Calculated properties

amorphous SiO2 surface at a coverage of 4.1 OH per nm², surface O atom (bonded to Si, and to Si of the adsorbate; 0.4 Å below the adsorbate-free surface's top heavy atom) beside the adsorbed product of the step O-H* + SiHMe(OEt)2 → O-SiHMe(OEt)* + EtOH, at a coverage of 0.69/nm² by HSE06 ΔSCF on r2SCAN+rVV10 geometries (remark: its lab check passed, but had no case like this; one small patch, and a learned potential made the glass; the surface is metastable, as it has a lower form; the product may have lower forms) -> O 1s core ionization energy (relative to the vacuum level of the surface with no adsorbate, calibrated using one experimental peak) 537.89 eV, O 1s CLS relative to the substrate component -0.28 eV
hydroxylated monoclinic HfO2(-111) surface (2.3 terminal OH/nm², 2.3 bridging OH/nm²), surface O atom (bonded to H and Hf, and to Ga of the adsorbate; donating an H bond to O; level with the adsorbate-free surface's top heavy atom) beside intact adsorbed GaCl3, at a coverage of 0.76/nm² by PBEsol ΔSCF on r2SCAN+rVV10 geometries (remark: its lab check passed, but had no case like this) -> O 1s core ionization energy (relative to the vacuum level of the surface with no adsorbate, calibrated using one experimental peak) 537.07 eV, O 1s CLS relative to the substrate component 1.72 eV
chlorinated α-Al2O3(0001), with 5.1 terminal Cl and 5.1 bridging OH per nm², surface O atom (bonded to 3 Al, and to Hf of the adsorbate; 2.4 Å below the adsorbate-free surface's top heavy atom) beside the adsorbed product of the step O-H* + Hf(NEtMe)4 → O-Hf(NEtMe)3* + HNEtMe, at a coverage of 0.73/nm² by HSE06 ΔSCF on r2SCAN+rVV10 geometries (remark: its lab check passed, but had no case like this; the product may have lower forms) -> O 1s core ionization energy (relative to the vacuum level of the surface with no adsorbate, calibrated using one experimental peak) 537.78 eV, O 1s CLS relative to the substrate component -0.30 eV
bare monoclinic ZrO2(-111), surface O atom (bonded to 2 Zr, and to Si of the adsorbate; 0.1 Å above the adsorbate-free surface's top heavy atom) beside intact adsorbed SiF4, coverage 0.75 per nm² by HSE06 ΔSCF on r2SCAN+rVV10 geometries (remark: its lab check passed, but had no case like this; at best metastable, as a reacted form is lower) -> O 1s core ionization energy (relative to the vacuum level of the surface with no adsorbate, calibrated using one experimental peak) 536.05 eV, O 1s CLS relative to the substrate component 0.87 eV